DFT results

Within unimolecular rate theory on PBE0-D3(BJ), gaseous IrH(PF3)4 (10 Pa in 100 Pa of N2) (remark: the same calculation in ωB97M-V missed its lab check on main-group rates) is found to have an upper bound on the total one-step unimolecular decomposition rate constant, as log10(k/s⁻¹), at 200 °C of 0.6.
gaseous cyclo[C(CH2CH3)(SiCl3)CHCHCHCH] (10 Pa in 100 Pa of N2) was studied in unimolecular rate theory on r2SCAN-D4//PBE0-D3(BJ) (remark: the same calculation in ωB97M-V missed its lab check on main-group rates; faster routes may be missing), where its upper bound on the total one-step unimolecular decomposition rate constant, as log10(k/s⁻¹), at 300 °C equals -2.4 and its upper bound on the total one-step unimolecular decomposition rate constant, as log10(k/s⁻¹), at 400 °C equals 1.0.